Computed values

1. Mg2CdTe3 (space group Cmc2_1): r2SCAN average volume per atom 34.3 Å³ per atom
2. Cd3HgZn2Te6 (space group P3m1), at 0.5 GPa: HISS+SOC average volume per atom 32.2 Å³ per atom